Formula & Space group & Functional & Electrons per atom (filled shells, Sn 5s) & Band centre from the Fermi level (filled shells, Sn 5s) [eV] & Electrons per atom (filled shells, Sn 5p) & Band centre from the Fermi level (filled shells, Sn 5p) [eV] \\
\hline
tetragonal La2ZnSn intermetallic & P4/mmm, #123 & r2SCAN meta-GGA & 1.4 & -7.20 & 2.9 & -1.80 \\